Compound & Symmetry & System & Method & Remark & Result & expt. \\
\hline
C34H16 & P21/c & -2.25% biaxial strain in the (001) plane, other dimensions held & rVV10 & - & reciprocal of the direction-averaged inverse hole effective mass 2.210 mₑ; total energy per atom referenced to zero strain 1.338 meV atom⁻¹; average in-plane normal stress (+ tensile, − compressive) -1.167 GPa & - \\
tetragonal LaVO$_4$ & - & uniaxially strained by -2% along [100] & SOGGA & doubtful & reciprocal of the direction-averaged inverse hole effective mass 1.399 mₑ & - \\
Mg$_2$P$_2$O$_7$ & P2$_1$/c & fixed Fe$_2$P$_2$O$_7$ cell & GGA-PBEsol & - & reciprocal of the direction-averaged inverse hole effective mass 3.419 mₑ & - \\
B1 ZnO & - & -1.5% strain along the [111] axis, no transverse cell relaxation & TASK & doubtful & reciprocal of the direction-averaged inverse hole effective mass 0.790 mₑ & unstrained ZnO (wurtzite, P63mc): hole mass = 0.59 m_e (single value) \\
C$_{16}$H$_{11}$N$_3$ & P-1 & - & rVV10 & - & reciprocal of the direction-averaged inverse hole effective mass 2.416 mₑ & - \\
dolomite-type MgCdC$_2$O$_6$ & - & - & HSE06 hybrid DFT & doubtful & reciprocal of the direction-averaged inverse hole effective mass 2.735 mₑ & - \\
Ba$_4$SnGe$_3$O$_{12}$ & P1 & -1% (001) biaxial strain & r2SCAN meta-GGA & doubtful & reciprocal of the direction-averaged inverse hole effective mass 3.015 mₑ & - \\
RbIBr$_6$ & P-1 & - & r2SCAN meta-GGA & doubtful & reciprocal of the direction-averaged inverse hole effective mass 1.397 mₑ & - \\
beta-acetonitrile (C$_2$H$_3$N) & Cmc2$_1$ & external pressure of 2 GPa & MN15-L & doubtful & reciprocal of the direction-averaged inverse hole effective mass 1.563 mₑ & - \\
C$_{34}$H$_{22}$S$_4$ & C2/m & external pressure of 0.5 GPa & r2SCAN+D3(BJ) & - & reciprocal of the direction-averaged inverse hole effective mass 1.114 mₑ & - \\
Ge$_3$Cl$_2$Br$_4$ & P-3m1 & - & r2SCAN+rVV10 & doubtful & reciprocal of the direction-averaged inverse hole effective mass 3.429 mₑ & - \\
Zn5S3Se2 & R3m & -1.5% uniaxial strain along [0001] & vdW-DF2 & - & reciprocal of the direction-averaged inverse hole effective mass 0.344 mₑ; total energy per atom referenced to zero strain 1.582 meV atom⁻¹; uniaxial stress (+ tensile, − compressive) -1.357 GPa & - \\
ordered PbSe$_{0.75}$Te$_{0.25}$ & P4mm & - & r2SCAN meta-GGA & - & reciprocal of the direction-averaged inverse hole effective mass 0.152 mₑ & - \\
SnPbGe$_4$Si$_{10}$ & Amm2 & - & r2SCAN meta-GGA & - & reciprocal of the direction-averaged inverse hole effective mass 0.153 mₑ & - \\
HfW$_2$Se$_8$ & P-3m1 & - & DFT-LDA & - & reciprocal of the direction-averaged inverse hole effective mass 0.490 mₑ & - \\
PdS$_6$Br$_2$ & P-1 & uniaxially strained by +1% along [001] & rev-vdW-DF2 & - & reciprocal of the direction-averaged inverse hole effective mass 1.253 mₑ; total energy per atom referenced to zero strain 0.093 meV atom⁻¹; uniaxial stress (+ tensile, − compressive) 0.166 GPa & - \\
PbCdSTe & R3m & - & MS1 & - & reciprocal of the direction-averaged inverse hole effective mass 0.341 mₑ & - \\
LiCuGa$_2$Se$_2$S$_2$ & C2 & - & r2SCAN meta-GGA & - & reciprocal of the direction-averaged inverse hole effective mass 0.709 mₑ & - \\
Sn6H16O4P2 & P-1 & +0.75% biaxial strain in the (100) plane & rVV10 & doubtful: it relaxed to a cell whose proportions differ from the given one's by over 8% & reciprocal of the direction-averaged inverse hole effective mass 1.458 mₑ; total energy per atom referenced to zero strain 0.173 meV atom⁻¹; average in-plane normal stress (+ tensile, − compressive) 0.262 GPa & - \\
Rb$_2$CdGeSe$_4$ & C2 & - & r2SCAN meta-GGA & doubtful & reciprocal of the direction-averaged inverse hole effective mass 1.437 mₑ & - \\
ordered In$_{0.5}$Al$_{0.5}$S & Ima2 & - & rev-vdW-DF2 & - & reciprocal of the direction-averaged inverse hole effective mass 0.577 mₑ; ΔE (vs. I4/mcm phase) 47.79 meV atom⁻¹ & - \\
Ca$_3$WO$_6$ & Fm-3m & external pressure of 3 GPa & GGA-PBEsol & doubtful & reciprocal of the direction-averaged inverse hole effective mass 1.451 mₑ & - \\
HfZr$_3$SiO$_{10}$ & R3m & - & GGA-PBEsol & doubtful & reciprocal of the direction-averaged inverse hole effective mass 5.775 mₑ & - \\
C$_6$H$_{12}$N$_2$PdS$_4$ & P-1 & -2% (100) biaxial strain & r2SCAN+D3(BJ) & - & reciprocal of the direction-averaged inverse hole effective mass 2.474 mₑ; total energy per atom referenced to zero strain 0.547 meV atom⁻¹; average in-plane normal stress (+ tensile, − compressive) -0.388 GPa & - \\
NaAg3HfTe4 & P-43m & +1.6% uniaxial strain along [001] & r2SCAN meta-GGA & - & reciprocal of the direction-averaged inverse hole effective mass 0.518 mₑ; total energy per atom referenced to zero strain 0.710 meV atom⁻¹; uniaxial stress (+ tensile, − compressive) 0.445 GPa & - \\
AgCdSbS4 & I-4 & on the lattice of AgCdPS4 & r2SCAN meta-GGA & - & reciprocal of the direction-averaged inverse hole effective mass 0.954 mₑ; shear modulus (VRH average) 8.37 GPa; Young's modulus (Voigt–Reuss–Hill average) 23.32 GPa; stiffness matrix element C11 49.28 GPa; stiffness matrix element C12 25.18 GPa & - \\
SrZrSbPO8 & Cm & on the lattice of SrZrSbAsO8 & AM05 & doubtful & reciprocal of the direction-averaged inverse hole effective mass 4.701 mₑ & - \\
C$_2$H$_8$BrN & C2/m & fixed C$_2$H$_8$IN cell & r2SCAN+D4 & doubtful & reciprocal of the direction-averaged inverse hole effective mass 2.732 mₑ & - \\
KTP-type RbTiPO$_5$ & - & - & HSE06 hybrid DFT & doubtful & reciprocal of the direction-averaged inverse hole effective mass 1.958 mₑ & - \\
BaBi$_2$O$_4$ & Cmcm & - & r2SCAN meta-GGA & - & reciprocal of the direction-averaged inverse hole effective mass 1.332 mₑ & - \\
MgZn5Se2Te4 & P3m1 & +2.4% biaxial strain in the (0001) plane & r2SCAN meta-GGA & - & reciprocal of the direction-averaged inverse hole effective mass 0.337 mₑ; total energy per atom referenced to zero strain 9.397 meV atom⁻¹; average in-plane normal stress (+ tensile, − compressive) 2.262 GPa & - \\
C$_2$Cl$_4$N$_3$P & Cmcm & +0.5% (001) biaxial strain & SCAN+rVV10 & - & reciprocal of the direction-averaged inverse hole effective mass 2.186 mₑ & - \\